## C2NbV in R-3m
DFT (PBEsol) results
atomic volume: 10 A^3/atom